{"formula": "OH-terminated amorphous HfO₂ (6.7 OH nm⁻²)", "case": "Al atom (in C6H19AlN3; bonded to 3 N, and to O of the surface) of reacted Al(NMe2)3 (turned into C6H19AlN3 (with H from the slab, on Hf and O)), coverage 0.84 × 10¹⁴ cm⁻²", "xc": "r²SCAN on r²SCAN+rVV10 geometries", "remark": "one small patch, and a learned potential made the glass; other products may be lower", "ground-state q_Bader(Al) [e]": 2.42, "final-state partial charge on Al from Bader analysis, including the charge of the core hole [e]": 2.79, "adsorbate Bader electron gain in the core-hole state (overstates charge transfer)": 0.19}
{"formula": "amorphous Al₂O₃ with 7.2 F atoms/nm²", "case": "surface Al atom (bonded to F and 2 O, and to C of the adsorbate; 1.0 Å below the adsorbate-free surface's top heavy atom) beside intact adsorbed MgCp2, coverage 0.90 × 10¹⁴ cm⁻²", "xc": "r²SCAN on r²SCAN+rVV10 geometries", "remark": "one small patch, and a learned potential made the glass; the surface is metastable, as it has a lower form; partly dissociated, with a bond stretched by over 18%; a bond of the surface opens", "ground-state q_Bader(Al) [e]": 2.45, "final-state partial charge on Al from Bader analysis, including the charge of the core hole [e]": 2.73}
{"formula": "pristine aluminum (111) substrate", "case": "surface Al atom (bonded to 7 Al, and to C of the adsorbate; 0.4 Å above the adsorbate-free surface's top heavy atom) beside intact adsorbed CoCp(CO)2, coverage 0.91 × 10¹⁴ cm⁻²", "xc": "r²SCAN on r²SCAN+rVV10 geometries", "remark": "partly dissociated, with a bond stretched by over 18%", "ground-state q_Bader(Al) [e]": 0.78, "final-state partial charge on Al from Bader analysis, including the charge of the core hole [e]": -0.49}
{"formula": "clean AlN(10-10) surface", "case": "surface Al atom (bonded to 3 N, and to O of the adsorbate; level with the adsorbate-free surface's top heavy atom; Al-N 1.87 to 1.90 Å, Al-adsorbate O 1.88 Å; one of 3 alike) beside intact adsorbed Mo(CO)6, coverage 1.08 × 10¹⁴ cm⁻²", "xc": "r²SCAN on r²SCAN+rVV10 geometries", "remark": "a bond of the surface opens", "ground-state q_Bader(Al) [e]": 2.43, "final-state partial charge on Al from Bader analysis, including the charge of the core hole [e]": 2.71, "spread of the Al 2p3/2 initial-state shifts across like atoms (highest minus lowest) [eV]": 0.63}